## monoclinic CrTl3Cs3Br8 (C2/m, no. 12)
r2SCAN+U+rVV10 results
effective DOS Nv (T = 300 K): 4.1e+20 cm⁻³
valence-band separation Ev1 − Ev2 within the VBM spin channel: 0.64 eV
depth of the opposite-spin valence-band top below the VBM: 0.87 eV